[DFT-PBEsol] Hf2PdSi2 [C2/m, monoclinic], (100) surface, 8.9 Å thin film: surface energy per unit area = 2.30 J/m2
[DFT-PBEsol] Ti2NbRh3 [P4/mmm], (110) surface, 8.2 Å film: surface energy per unit area = 2.28 J/m2
[SevenNet-l3i5 (machine-learned potential)] ZrAu2Al [Fm-3m, cubic], (110) surface, 4.6 Å thin film: surface energy per unit area = 1.07 J/m2
[DFT-HSE06] Sr2Cu2ZnO2Se2 [I4/mmm, tetragonal], (100) surface, 6.0 Å thin film: surface energy per unit area = 0.83 J/m2
[PET-MAD-S 1.6 (machine-learned potential)] IrBiSe [P2_1/c, monoclinic], (010) surface, 9.5 Å thin film: surface energy per unit area = 0.98 J/m2
[DFT-r2SCAN] CaHfNi2 [P4/mmm, tetragonal], (110) surface, 9.1 Å thin film: surface energy per unit area = 1.21 J/m2
[DFT-PBEsol] La3Pt2NiSn3 [P-62m, hexagonal], (10-10) surface, 6.6 Å thin film: surface energy per unit area = 1.24 J/m2
[r2SCAN+D3(BJ)] PdCu5Zn6 [Cmmm], (010) surface, 5.7 Å film: surface energy per unit area = 1.87 J/m2
[rev-vdW-DF2] SrZn2Ge2 [P4/nmm, tetragonal], (100) surface, 6.5 Å thin film (remark: doubtful: it includes the strain energy of another functional's geometry): surface energy per unit area = 0.83 J/m2
[DFT-r2SCAN] Ge4S2SeTe [R3m], (11-20) surface, 9.8 Å film: surface energy per unit area = 0.23 J/m2
[SCAN+rVV10] Na2CrF4 [P2_1/c, monoclinic], (010) surface, 9.4 Å thin film (remark: doubtful: it includes the strain energy of another functional's geometry): surface energy per unit area = 0.53 J/m2
[DFT-r2SCAN] La3AuZn2 [P4/mmm, tetragonal], (110) surface, 7.9 Å thin film: surface energy per unit area = 0.89 J/m2
[DFT-PBEsol] SrCa2Cu9 [C2/m, monoclinic], (100) surface, 4.2 Å thin film: surface energy per unit area = 1.06 J/m2
[PET-OMat-S (machine-learned potential)] ZrTa2N [P4/nmm], (100) surface, 9.9 Å film: surface energy per unit area = 2.30 J/m2
[DFT-HSE06] MgScAu2 [Fm-3m], (110) surface, 9.3 Å film (remark: doubtful: it includes the strain energy of another functional's geometry): surface energy per unit area = 1.12 J/m2
[DFT-PBEsol] Au3Sn2Bi2 [C2/m, monoclinic], (110) surface, 12.1 Å thin film: surface energy per unit area = 0.66 J/m2
[r2SCAN+D3(BJ)-ATM] BaPt4In6 [I-42m, tetragonal], (001) surface, 10.0 Å thin film (remark: doubtful: it includes the strain energy of another functional's geometry): surface energy per unit area = 1.20 J/m2
[DFT (LDA)] CsLi2Sb [Pmmn, orthorhombic], (100) surface, 19.1 Å thin film (remark: doubtful: it includes the strain energy of another functional's geometry): surface energy per unit area = 0.57 J/m2
[PET-MAD-S 1.6 (machine-learned potential)] MgVRu2 [P4/mmm], (110) surface, 4.2 Å film: surface energy per unit area = 2.31 J/m2
[DFT-HSE06] Ca2LaAu2 [P4/mbm, tetragonal], (100) surface, 11.8 Å thin film (remark: doubtful: it includes the strain energy of another functional's geometry): surface energy per unit area = 0.81 J/m2
[HSE03] IrIn [C2/m, monoclinic], (100) surface, 12.0 Å thin film (remark: doubtful: it includes the strain energy of another functional's geometry): surface energy per unit area = 1.59 J/m2
[DFT-r2SCAN] tellurium [Pm-3m, cubic], (111) surface, 9.1 Å thin film: surface energy per unit area = 0.38 J/m2
[DFT-HSE06] Cu2ZnSiO4 [C2/m], (010) surface, 5.6 Å film: surface energy per unit area = 0.17 J/m2
[r2SCAN+SOC] YScPt [P-62m, hexagonal], (10-10) surface, 6.1 Å thin film (remark: doubtful: it includes the strain energy of another functional's geometry): surface energy per unit area = 1.36 J/m2